{"compound": "hydroxylated α-cristobalite SiO2(101) (single silanols, 4.9 OH/nm²)", "system": "reaction O-H* + SiMe2(OMe)2 → O-SiMe2(OMe)* + MeOH (first ligand exchange), 1.63 nm² supercell", "method": "HSE06-D3(BJ)//r²SCAN+rVV10 with a ωB97M-V cluster correction", "remark": "not checked against measurements", "adsorption energy before reaction (negative if bound) [eV]": -0.99, "reaction energy (from the separated reactants to the separated products) [eV]": -0.59, "reaction energy (from the separated reactants to the adsorbed products, before desorption) [eV]": -1.21, "desorption energy of the gaseous product [eV]": 0.62}